orthorhombic AlInS3 in Cmc21 / r2SCAN+rVV10 (remark: without LO-TO splitting) / highest optical phonon frequency at Γ 403 cm-1
monoclinic VSrO3 in P21/m, at 600 K / r2SCAN+U / 3rd-order/2nd-order force ratio in percent for thermal displacements with classical statistics 23 / four-phonon share of heat-carrying phonon scattering in per cent 16 / tunnelling contribution as a percentage of thermal conductivity 19
MgBe2Se3 in Cc / r2SCAN / temperature derivative of the energy gap at room temperature -0.39 meV/K / zero-point renormalization of the band gap -143 meV / vibrational correction to the energy gap at room temperature including zero-point motion -212 meV / E_g(300 K) − E_g(0 K) -69 meV / average high-frequency dielectric constant ε_∞ 5.20
tetragonal Mo2WO6 in P42/mnm, at 600 K / r2SCAN+U / lattice thermal conductivity (k_L) 12 W/mK / isotope-pure lattice thermal conductivity (LTC) 12 W/mK / lattice thermal conductivity at a grain size of 100 nm 7.5 W/mK / lattice heat diffusivity 3.6 mm²/s / isochoric volumetric heat capacity 3.21 MJ/(m³ K) / heat-capacity-weighted anharmonic phonon linewidth as a percentage of frequency 2.1
trigonal W3Se2S4 in P3m1 / r2SCAN (remark: signs depend on the cell's orientation) / second-order non-linear optical coefficient d33 -4.13 pm/V / second-order non-linear optical coefficient d22 -3.12 pm/V / second-order non-linear optical coefficient d31 2.80 pm/V
monoclinic GaAgTeS in Cc / r2SCAN+rVV10 and r2SCAN (remark: signs depend on the cell's orientation) / piezoelectric strain constant d11 -3.2 pC/N / piezoelectric strain constant d12 1.7 pC/N / piezoelectric strain constant d13 1.4 pC/N / piezoelectric strain constant d15 -9.0 pC/N / piezoelectric strain constant d24 8.6 pC/N / piezoelectric strain constant d26 7.7 pC/N
AgZnInTe3 in Cm, electrons / HSE06 with spin–orbit coupling / thermopower S with 1e+18 carriers/cm³ at room temperature -201 μV/K / thermopower S with 1e+19 carriers/cm³ at room temperature -66 μV/K / thermopower S with 1e+20 carriers/cm³ at room temperature -48 μV/K
monoclinic ZnMg2N2 in C2/m / r2SCAN / ΔE_f -0.61 eV/atom
apatite-type Sr5P3O12Cl / r2SCAN (remark: without LO-TO splitting) / highest optical phonon frequency at Γ 1102 cm-1
cation-ordered rock salt NbLi3O4, electrons in the conduction band / r2SCAN with spin–orbit coupling / thermopower S with 1e+18 carriers/cm³ at 600 K -721 μV/K / thermopower S with 1e+19 carriers/cm³ at 600 K -522 μV/K / thermopower S with 1e+20 carriers/cm³ at 600 K -326 μV/K / thermopower S with 1e+21 carriers/cm³ at 600 K -138 μV/K
orthorhombic Zn2MgO3 in Imm2 / r2SCAN (remark: signs depend on the cell's orientation) / piezoelectric strain constant d15 11.0 pC/N / piezoelectric strain constant d24 -11.2 pC/N / piezoelectric strain constant d31 5.4 pC/N / piezoelectric strain constant d32 -5.6 pC/N / piezoelectric strain constant d33 0.0 pC/N
orthorhombic Ti3SiO in Cmcm / r2SCAN (remark: without LO-TO splitting) / highest optical phonon frequency at Γ 516 cm-1
huntite-type YAl3B4O12 / r2SCAN / percent change in lattice parameter a per 1% change in volume 0.23 / % change in c per 1% change in cell volume 0.55
monoclinic TaInCaO5 in C2/c / r2SCAN (remark: has imaginary modes) / minimum phonon frequency (negative if imaginary) -90 cm-1 / upper limit of the phonon spectrum 889 cm-1
orthorhombic BaTeF6 in Fdd2 / r2SCAN / C44 18.0 GPa / C55 20.8 GPa / C66 11.2 GPa
Ta3W in P4/mmm / PBEsol with spin–orbit coupling / room-temperature resistivity 11.0 μΩ·cm